Compound & Space group & Case & Functional & Remark & Result \\
\hline
WSn & P6/mmm & - & WC & doubtful: it includes the strain energy of another functional's geometry & formation energy 0.3 eV/atom \\
LaAuGa$_{6}$ & P4/mmm & P = 20 GPa & HSE12s & - & lowest optical phonon at the zone centre (negative if imaginary) 38.10 cm⁻¹ \\